Simulation summary

| Crystal | Symmetry | Theory | Result |
|---|---|---|---|
| CdZnS2 | Pmc21 | r²SCAN | electron DOS mass mde 0.18 m₀; effective density of states at the conduction band edge at room temperature 1.9e+18 cm⁻³; energy difference between the first and second conduction bands 1.23 eV; hole effective mass 0.94 m₀; effective hole mass for density of states calculations 1.1 m₀; Nv at room temperature 3e+19 cm⁻³ |
| Pd4Mg2La3 | C2/m, No. 12 | r²SCAN | R(450 nm) 43 %; R(550 nm) 47 %; R(633 nm) 53 %; R(650 nm) 55 % |